Simulation summary

According to harmonic transition-state theory on r²SCAN+rVV10//rev-vdW-DF2, the reaction Al(C2H5)2(Cp)* → Al(C2H5)2* + (Cp)* on Al/Cu-terminated η2-CuAl(001) (axes b < c < a) (remark: the same calculation in rev-vdW-DF2 missed its lab check on barriers) has a lg(k_rev/s⁻¹) at 300 °C, site-normalised, unit coverages of 6.9 and a reactive sticking coefficient at 300 °C (log10) of 0.0.
According to r²SCAN ΔSCF, an O atom (neighbours Ga at 1.80 Å (which has 4 O), Ga at 1.85 Å (3 O), Zn at 1.91 Å (4 O); 2.83 Å from the defect) at an O vacancy holding two H (charge 0; as two H on metals; the missing O was bonded to 3 Ga; nearest metals Ga at 1.8 Å, Ga at 2.1 Å, Ga at 2.2 Å, Zn at 3.4 Å and Ga at 3.5 Å) in gallium zinc oxide (amorphous, 2 Ga per 1 Zn) (remark: not checked against measurements; a learned potential made the glass) has an O 1s core-level binding energy shift relative to the O average in the defect-free film of -0.41 eV.
At the HSE06 ΔSCF on r²SCAN geometries level, an O atom (neighbours Ga at 1.86 Å (which has 5 O), Ga at 1.86 Å (4 O), Ga at 1.89 Å (5 O)) in amorphous Ga2O3 (defect-free, quenched sample 8) (remark: not checked against measurements; a learned potential made the glass) shows an O 1s core-level binding energy shift relative to the O average in the defect-free film of -0.18 eV.
According to r²SCAN molecular dynamics, a recoiling W atom in WSe2 (2H polytype, bonded to 6 Se, 150-atom cell at 0 K, at r2SCAN+rVV10's lattice, kicked along [-0.32 1 -0.68 -0.47], 16° from pointing at a bonded neighbour, on a line that passes 0.7 Å from the Se atom 2.4 Å ahead, one trajectory after a recoil of 29.7 eV) has a PKA displacement at t = 1062.24 fs of 3.75 Å and a PKA displacement at t = 1587.24 fs of 3.34 Å.
At the transition-state theory with Eckart tunneling on CCSD(T)//ωB97X-D3(BJ) level, the homogeneous gas-phase protolytic reaction between WO(OH)₂F₂ and H₂O producing WO(OH)₃F and HF (remark: the same calculation in ωB97M-V missed its lab check on rates; its basis overbinds saddles with such heavy atoms, so the barrier is probably too low) shows a log10 k at 100 °C (high-pressure limit, k in cm³ molecule⁻¹ s⁻¹) of -14.8, a log10 k at 200 °C (high-pressure limit, k in cm³ molecule⁻¹ s⁻¹) of -14.7, a log10 k at 300 °C (high-pressure limit, k in cm³ molecule⁻¹ s⁻¹) of -14.6 and a log10 k at 400 °C (high-pressure limit, k in cm³ molecule⁻¹ s⁻¹) of -14.5.
At the HISS level, Cl on O's site in amorphous In-Ga-Zn oxide (In:Ga:Zn = 10:1:1) (mean over sites) (remark: a learned potential made the glass; not checked against measurements; a lower hop is often missed; one hop doesn't show how mobile it is) shows a minimum Cl jump barrier, charge state +1 of 1.58 eV.
At the RPBE level, a 3-atom Fe cluster on bare tetragonal W2N(001), of the β-Mo2N type (lowest form found, including any reaction with the surface) (remark: the same calculation in r2SCAN+rVV10 missed its lab check; it reacts with the surface, and a lower structure may well be missing; its magnetic state differs between methods; the surface is metastable, as it has a lower form) shows a cluster binding energy per atom vs. separated adatoms on the surface (positive = bound) of 0.06 eV, a per-atom energy with the bulk metal as zero of -0.11 eV and a per-atom atomization energy of the supported cluster, to free atoms and the bare surface of 4.38 eV.
At the DFT (r2SCAN) level, interfacial Sc in the Mo(110)/Al₂O₃(0001) coincidence interface (alpha polymorph of Al₂O₃, Al-terminated) (areal solute density 1/0.77 nm⁻², commensurate 11:4 surface cells, θ = 7.1°, ε(Al₂O₃) = 2.4%, -3.9%) (remark: this method missed its lab check; an idealized interface, with no sites tried inside the Al2O3; the cell's two interfaces act on each other across the thin layer) shows a Rice-Wang change in cleavage work per impurity atom (negative when embrittling), impurity left on the Mo side of the cleaved interface of 1.17 eV and a change in work of separation per unit area (solute on the Mo fracture surface) of 0.24 J m⁻².
At the hybrid DFT (HSE06) level, C on O's site next to Mg on Al's site in alpha-Al2O3 (space group R-3c) (charge 0, spin 1/2, about C1 symmetry, nucleus: Al with 5 O at 1.79 to 2.06 Å and 1 C at 2.00 Å, 2.0 Å from the atom with the most spin) (remark: the isotropic part lacks core polarization) shows a smallest-magnitude principal value of the ²⁷Al hyperfine tensor of 9.18 MHz, an aluminum-27 A-tensor principal value ranked second by magnitude of 9.46 MHz and a ²⁷Al principal hyperfine constant Aii (largest in magnitude) of 26.0 MHz.
At the PBEsol on HSE06 geometries level, a substitutional Nb atom (Nb_C) in diamond (C) (charge 0, spin 1/2, about D2d symmetry, nucleus: C with 3 C at 1.49 to 1.50 Å and 1 Nb at 1.89 Å, 1.89 Å from the atom with the most spin, mean of 4 alike) shows an isotropic ¹³C hyperfine coupling constant of -9.47 MHz, a ¹³C anisotropic hyperfine parameter b (A∥ = a + 2b) of -0.77 MHz and a net spin within the atom's Voronoi cell of 0.026 electrons.
At the DFT (r2SCAN) level, an O atom (bonded to 3 In; 2.83 Å from the defect) at an O vacancy holding two H (charge +2; as one H on metal and a hydroxyl; the missing O was bonded to 3 In and 1 Zn; nearest metals In at 2.1 Å, In at 2.1 Å, In at 2.6 Å, Zn at 2.9 Å and In at 3.2 Å) in indium zinc oxide (amorphous, 2 In per 1 Zn) (remark: not checked against measurements; a learned potential made the glass; without the cell's charged background, about 0.2 eV higher per unit of positive charge; with the core hole its sign may differ) shows an initial-state O 1s core-level binding energy shift relative to the O average in the defect-free film of 0.01 eV and an initial-state chemical shift of the O 1s XPS binding energy from the same atom's defect-free value of 0.12 eV.
At the r²SCAN on HSE06 geometries level, the complex formed by Cd on the Ga site and Sc on the Ga site (Cd_Ga–Sc_Ga) in GaN (charge 0, spin 1/2, about Cs symmetry, nucleus: Ga with 4 N at 1.89 to 1.96 Å, 3.92 Å from the atom with the most spin, mean of 2 alike) (remark: the isotropic part lacks core polarization; in a test radical the isotropic part was over 25% off the all-electron value) shows a gallium-69 contact hyperfine constant of -14.1 MHz and a ⁶⁹Ga anisotropic hyperfine parameter b (A∥ = a + 2b) of -0.35 MHz.
At the DFT (LDA) level, Mn substituting for Si at the (101) twin boundary in MnP-type NiSi (0.99 solute atoms per nm²) (remark: a lower structure may exist) shows a m_Mn, magnetic moment of the Mn solute of 3.49 Bohr magnetons.
At the DFT (r2SCAN) level, an O atom (bonded to 1 Ga and 2 Zn; 3.92 Å from the defect) at interstitial H (charge -1; as a hydroxyl; nearest metals Zn at 2.2 Å, Zn at 2.4 Å, Zn at 2.5 Å, Zn at 2.6 Å and Zn at 2.7 Å) in gallium zinc oxide (amorphous, 1 Ga per 2 Zn) (remark: not checked against measurements; a learned potential made the glass; metals trap two of the electrons, and in HSE06 such forms are almost never as stable as charge +1; includes a lasting rearrangement of the glass; without the cell's charged background, about 0.2 eV higher per unit of positive charge; with the core hole its sign may differ) shows an initial-state O 1s core-level binding energy shift relative to the O average in the defect-free film of -0.13 eV and an initial-state chemical shift of the O 1s XPS binding energy from the same atom's defect-free value of -0.04 eV.
According to DD-RSH-CAM, Zn on the Al site (Zn_Al) in normal spinel MgAl₂O₄ (remark: a lower state may be missing; the host's gap may be too wide; this method missed its lab check) has an ε(−1/+1) − Ev of 2.31 eV and an Ec − ε(−1/+1) of 6.92 eV.
At the LAK on r²SCAN geometries level, MgZnO₂ (Pmc21) with 12.5% of the Zn sites occupied by Zr (2.6×10²¹ cm⁻³) (ordered alloy, neutral dopants in a periodic supercell, undoped r2SCAN lattice parameters, without SOC) (remark: not checked against measurements; the host is distorted throughout the cell; the valence band edge is ill-defined) shows a mean E − E_VBM of the Zr d level in the CB of 5.61 eV, a Zr d-band minimum in the conduction band (relative to EV) of 4.74 eV, a top of the Zr-derived d level resonant in the conduction band, referenced to Ev of 6.52 eV, a degree of filling of the Zr d-derived band lying in the conduction band of 0.0 % and a projection of the conduction-band Zr d level onto the Zr atom of 57 %.